First-principles data

low-k OSG hydrolysis in water with H$_{2}$SO$_{4}$ assisting (cluster Si(OSiH$_{3}$)$_{2}$(CH$_{3}$)-OSiH$_{3}$, Si-O bond broken) (3 additional explicit water molecules, 1 M preassociated etchant, associative pathway) was studied in ωB97M-V/SMD//B3LYP-D4 (remark: this method missed its lab check), where its Gibbs energy of the reactant complex relative to the separated reactants (25 °C) equals 27.0 kJ/mol, its Gibbs energy of the intermediate relative to the separated reactants (adduct, 25 °C) equals 83.0 kJ/mol, its Gibbs energy of the second transition state relative to the separated reactants (Si-O breaks and H transfer, 25 °C) equals 83.4 kJ/mol and its Gibbs energy of the product complex relative to the separated reactants (25 °C) equals 40.3 kJ/mol.
the aqueous cleavage of the Si-C bond of SiF-CH2 at a corner of the cage Si4(CH2)6, whose other corners bear H (a cluster model of SiC) by HF2⁻ (associative pathway, 3 additional explicit waters, etchant concentration 1 mol/L) was studied in PBE0-D3(BJ)/SMD//B3LYP-D4 (remark: this method missed its lab check), where its Gibbs energy of the reactant complex relative to the separated reactants (25 °C) equals 30.2 kJ/mol, its Gibbs energy of the first transition state relative to the separated reactants (Si-F forms, 25 °C) equals 108.6 kJ/mol, its Gibbs energy of the intermediate relative to the separated reactants (adduct, 25 °C) equals 104.7 kJ/mol, its Gibbs energy of the second transition state relative to the separated reactants (Si-C breaks and H transfer, 25 °C) equals 166.8 kJ/mol and its Gibbs energy of the product complex relative to the separated reactants (25 °C) equals -28.9 kJ/mol.
the oxidation of the Si–Ge bond in the SiGe cluster model SiH$_{2}$(OH)-Ge(GeH$_{3}$)$_{3}$ by H$_{2}$O$_{2}$ in aqueous solution (with 3 extra water molecules treated explicitly, 1 mol L⁻¹ etchant, oxidation via a multistep mechanism) was studied in ωB97M-V/SMD//B3LYP-D4 (remark: this method missed its lab check), where its Gibbs energy of the reactant complex relative to the separated reactants (25 °C) equals 23.7 kJ/mol, its Gibbs energy of the first intermediate relative to the separated reactants (adduct, 25 °C) equals 79.5 kJ/mol, its Gibbs energy of the second intermediate relative to the separated reactants (adduct, 25 °C) equals 37.8 kJ/mol, its Gibbs energy of the third transition state relative to the separated reactants (Ge-O forms, Si-Ge breaks, O-O breaks and H transfer, 25 °C) equals 86.9 kJ/mol and its Gibbs energy of the product complex relative to the separated reactants (25 °C) equals -423.2 kJ/mol.
Within PBE0-D3(BJ)/SMD//B3LYP-D4, Ga-N cleavage by HF$_{2}$⁻(aq) in a model of GaN in alkali (cluster: [Ga(OH)$_{3}$-NH$_{2}$]⁻) (3 extra explicit H2O, [etchant] = 1 M, incoming ligand coordinates to the metal first) (remark: this method missed its lab check; continuum solvation is poor at so high a charge; includes the metal's uptake of water; the metal may hold too few waters) is found to have a Gibbs energy of the reactant complex relative to the separated reactants (25 °C) of -34.9 kJ/mol, a Gibbs energy of the first transition state relative to the separated reactants (Ga-F forms, 25 °C) of -17.4 kJ/mol, a Gibbs energy of the intermediate relative to the separated reactants (with the bond whole and a new group other than water on the metal, 25 °C) of -41.3 kJ/mol, a Gibbs energy of the second transition state relative to the separated reactants (Ga-N breaks, 25 °C) of -25.7 kJ/mol and a Gibbs energy of the product complex relative to the separated reactants (25 °C) of -37.2 kJ/mol.
the combined attack of H$_{3}$PO$_{4}$ and H$_{3}$O⁺ on a Si(OH)$_{2}$F-OSiH$_{3}$ cluster representing SiO$_{2}$ with Si–O bond rupture in aqueous medium (3 additional explicit water molecules, 1 M preassociated etchant, associative pathway) was studied in PBE0-D3(BJ)/SMD//B3LYP-D4 (remark: this method missed its lab check), where its Gibbs energy of the reactant complex relative to the separated reactants (25 °C) equals 17.1 kJ/mol, its Gibbs energy of the first transition state relative to the separated reactants (Si-O forms, 25 °C) equals 42.2 kJ/mol, its Gibbs energy of the first intermediate relative to the separated reactants (adduct, 25 °C) equals 22.3 kJ/mol, its Gibbs energy of the second intermediate relative to the separated reactants (adduct, 25 °C) equals 60.1 kJ/mol and its Gibbs energy of the product complex relative to the separated reactants (25 °C) equals 21.2 kJ/mol.
Within r²SCAN-D4/SMD//B3LYP-D4, the aqueous etch step in which HF$_{2}$⁻ breaks the Si-N bond of Si(NH$_{2}$)$_{2}$-NH in silicon nitride modeled as the ring cluster Si(NH$_{2}$)$_{2}$NH(SiH$_{2}$NH) (associative pathway, 3 additional explicit waters, etchant concentration 1 mol/L) (remark: this method missed its lab check) is found to have a Gibbs energy of the reactant complex relative to the separated reactants (25 °C) of 21.7 kJ/mol, a Gibbs energy of the first transition state relative to the separated reactants (Si-F forms, 25 °C) of 33.9 kJ/mol, a Gibbs energy of the first intermediate relative to the separated reactants (adduct, 25 °C) of -32.7 kJ/mol, a Gibbs energy of the second intermediate relative to the separated reactants (adduct, 25 °C) of -49.3 kJ/mol and a Gibbs energy of the product complex relative to the separated reactants (25 °C) of -121.2 kJ/mol.
the aqueous cleavage of the Si-Cl bond of Si(OSiH3)3-Cl (a cluster model of SiO2 with leftover Cl) by HF (3 extra explicit H2O, [etchant] = 1 M, direct route, no adduct) was studied in r²SCAN-D4/SMD//B3LYP-D4 (remark: this method missed its lab check), where its Gibbs energy of the reactant complex relative to the separated reactants (25 °C) equals 35.5 kJ/mol, its Gibbs energy of the transition state relative to the separated reactants (Si-F forms, Si-Cl breaks and H transfer, 25 °C) equals 49.9 kJ/mol and its Gibbs energy of the product complex relative to the separated reactants (25 °C) equals -21.8 kJ/mol.
Within ωB97M-V/SMD//B3LYP-D4, the aqueous cleavage of the Si-F bond of SiH2(SiH3)-F (a cluster model of silicon after a halogen's etch) by water (3 further explicit waters, in pure water, associative path) (remark: this method missed its lab check) is found to have a Gibbs energy of the reactant complex relative to the separated reactants (25 °C) of 18.0 kJ/mol, a Gibbs energy of the first intermediate relative to the separated reactants (adduct, 25 °C) of 15.8 kJ/mol, a Gibbs energy of the second intermediate relative to the separated reactants (adduct, 25 °C) of 66.5 kJ/mol and a Gibbs energy of the product complex relative to the separated reactants (25 °C) of 32.1 kJ/mol.
Ge-Si bond breaking by F⁻(aq) in SiGe modeled as a Ge(SiH$_{3}$)(OH)$_{2}$-SiH$_{3}$ cluster (1 further explicit water, etchant at 1 mol/L, associative path) was studied in PBE0-D3(BJ)/SMD//B3LYP-D4 (remark: this method missed its lab check; with so few waters the separated reactants lie too high, so the etchant seems too reactive), where its Gibbs energy of the reactant complex relative to the separated reactants (25 °C) equals -6.6 kJ/mol, its Gibbs energy of the first transition state relative to the separated reactants (Ge-F forms, 25 °C) equals 12.2 kJ/mol, its Gibbs energy of the first intermediate relative to the separated reactants (adduct, 25 °C) equals 2.4 kJ/mol, its Gibbs energy of the second transition state relative to the separated reactants (Ge-Si breaks, 25 °C) equals 81.9 kJ/mol, its Gibbs energy of the second intermediate relative to the separated reactants (with the bond broken and a new group on the center, 25 °C) equals 79.2 kJ/mol and its Gibbs energy of the third transition state relative to the separated reactants (H transfer, 25 °C) equals 85.7 kJ/mol.
Within ωB97M-V/SMD//B3LYP-D4, the aqueous cleavage of the Si-O bond of SiF2-O in the ring SiF2O(SiH2O)4 (a cluster model of SiO2) by HF (associative pathway, 3 additional explicit waters, etchant concentration 1 mol/L) (remark: this method missed its lab check) is found to have a Gibbs energy of the reactant complex relative to the separated reactants (25 °C) of 23.3 kJ/mol, a Gibbs energy of the first transition state relative to the separated reactants (Si-F forms and H transfer, 25 °C) of 36.0 kJ/mol, a Gibbs energy of the intermediate relative to the separated reactants (adduct, 25 °C) of 17.3 kJ/mol, a Gibbs energy of the second transition state relative to the separated reactants (Si-O breaks and H transfer, 25 °C) of 42.0 kJ/mol and a Gibbs energy of the product complex relative to the separated reactants (25 °C) of 28.8 kJ/mol.
Within r²SCAN-D4/SMD//B3LYP-D4, F⁻ attack on the germanium model cluster GeH(OH)$_{2}$-GeH$_{3}$ with Ge–Ge bond rupture in aqueous solution (associative pathway, 3 additional explicit waters, etchant concentration 1 mol/L) (remark: this method missed its lab check) is found to have a Gibbs energy of the reactant complex relative to the separated reactants (25 °C) of 19.7 kJ/mol, a Gibbs energy of the first intermediate relative to the separated reactants (adduct, 25 °C) of 38.6 kJ/mol, a Gibbs energy of the second transition state relative to the separated reactants (Ge-Ge breaks, 25 °C) of 104.6 kJ/mol, a Gibbs energy of the second intermediate relative to the separated reactants (with the bond broken and a new group on the center, 25 °C) of 97.6 kJ/mol, a Gibbs energy of the third transition state relative to the separated reactants (Ge-O forms, 25 °C) of 106.8 kJ/mol and a Gibbs energy of the third intermediate relative to the separated reactants (with the bond broken and a new group on the center, 25 °C) of 97.2 kJ/mol.
the aqueous cleavage of the Si-O bond of SiF3-OSiF3 (a cluster model of SiO2) by HF2⁻ (3 further explicit waters, etchant at 1 mol/L, associative path) was studied in PBE0-D3(BJ)/SMD//B3LYP-D4 (remark: this method missed its lab check), where its Gibbs energy of the reactant complex relative to the separated reactants (25 °C) equals 17.5 kJ/mol, its Gibbs energy of the first intermediate relative to the separated reactants (adduct, 25 °C) equals -17.7 kJ/mol, its Gibbs energy of the second transition state relative to the separated reactants (Si-F forms and 4 H transfers, 25 °C) equals 7.6 kJ/mol, its Gibbs energy of the second intermediate relative to the separated reactants (adduct, 25 °C) equals -38.8 kJ/mol, its Gibbs energy of the third transition state relative to the separated reactants (Si-O breaks, 25 °C) equals -15.5 kJ/mol and its Gibbs energy of the third intermediate relative to the separated reactants (adduct, 25 °C) equals -30.3 kJ/mol.
the oxidation of the Si–Ge bond in the SiGe cluster model SiH$_{2}$(OH)-GeH$_{3}$ by H$_{2}$O$_{2}$ in aqueous solution (with 3 extra water molecules treated explicitly, 1 mol L⁻¹ etchant, oxidation via a multistep mechanism) was studied in ωB97M-V/C-PCM//B3LYP-D4 (remark: this method missed its lab check), where its Gibbs energy of the reactant complex relative to the separated reactants (25 °C) equals 26.2 kJ/mol, its Gibbs energy of the first intermediate relative to the separated reactants (adduct, 25 °C) equals 88.3 kJ/mol, its Gibbs energy of the second intermediate relative to the separated reactants (adduct, 25 °C) equals 35.0 kJ/mol, its Gibbs energy of the third transition state relative to the separated reactants (Ge-O forms, Si-Ge breaks, O-O breaks and H transfer, 25 °C) equals 84.0 kJ/mol and its Gibbs energy of the product complex relative to the separated reactants (25 °C) equals -440.9 kJ/mol.
Within ωB97M-V/C-PCM//B3LYP-D4, Si–O scission in SiO$_{2}$ by F⁻(aq) with NH$_{4}$⁺(aq) (cluster model: Si(OH)$_{2}$F-OSi(OH)$_{3}$) (3 additional explicit water molecules, 1 M preassociated etchant, associative pathway) (remark: this method missed its lab check) is found to have a Gibbs energy of the reactant complex relative to the separated reactants (25 °C) of -7.3 kJ/mol, a Gibbs energy of the first transition state relative to the separated reactants (Si-F forms, 25 °C) of 16.0 kJ/mol, a Gibbs energy of the intermediate relative to the separated reactants (adduct, 25 °C) of -6.5 kJ/mol, a Gibbs energy of the second transition state relative to the separated reactants (Si-O breaks, 25 °C) of 45.8 kJ/mol and a Gibbs energy of the product complex relative to the separated reactants (25 °C) of 10.9 kJ/mol.
Within r²SCAN-D4/SMD//B3LYP-D4, the aqueous cleavage of the Si-O bond of Si(CH3)3-OSiH3 (a cluster model of a low-k organosilicate) by NH2O⁻ (3 further explicit waters, etchant at 1 mol/L, associative path) (remark: this method missed its lab check) is found to have a Gibbs energy of the reactant complex relative to the separated reactants (25 °C) of 30.8 kJ/mol, a Gibbs energy of the first transition state relative to the separated reactants (Si-O forms, 25 °C) of 47.8 kJ/mol, a Gibbs energy of the intermediate relative to the separated reactants (adduct, 25 °C) of 44.3 kJ/mol, a Gibbs energy of the second transition state relative to the separated reactants (Si-O breaks, 25 °C) of 59.9 kJ/mol and a Gibbs energy of the product complex relative to the separated reactants (25 °C) of 8.6 kJ/mol.
the aqueous cleavage of the Si-O bond of SiF2-O in the ring SiF2O(SiH2O)2 (a cluster model of strained SiO2) by acid hydrolysis with H3O⁺ (associative pathway, 3 additional explicit waters, etchant concentration 1 mol/L) was studied in ωB97M-V/C-PCM//B3LYP-D4 (remark: this method missed its lab check; probably too high, as the hydronium must stay beside the bond), where its Gibbs energy of the reactant complex relative to the separated reactants (25 °C) equals 38.1 kJ/mol, its Gibbs energy of the first intermediate relative to the separated reactants (adduct, 25 °C) equals 80.2 kJ/mol, its Gibbs energy of the second transition state relative to the separated reactants (2 H transfers, 25 °C) equals 81.3 kJ/mol, its Gibbs energy of the second intermediate relative to the separated reactants (adduct, 25 °C) equals 76.9 kJ/mol and its Gibbs energy of the product complex relative to the separated reactants (25 °C) equals 39.9 kJ/mol.